Computed values

crystal & space group & system & functional & remark & result \\
\hline
VMo₃Ge₅Si₃ & Pm & - & DFT-HSE06 & - & density of states N(E) averaged over approximately E_F ± 0.4 eV 0.200 states/eV per atom \\
RuCo₄Al₅ & P4/mmm & - & PET-OMat-S (machine-learned potential) & without LO-TO splitting & highest optical phonon frequency at Γ 397 1/cm \\
TaNb₂VN₄ & P6̄m2 & neutral antisite Nb on the vanadium sublattice (Nb_V), 32-atom cell & DFT-r2SCAN & - & density of states N(E) averaged over approximately E_F ± 0.4 eV 0.130 states/eV per atom \\
PuRh₃ & Pm3̄m & (111)-oriented surface, 6.8 Å film & DFT (LDA) & - & density of states N(E) averaged over approximately E_F ± 0.2 eV 4.035 states/eV per atom \\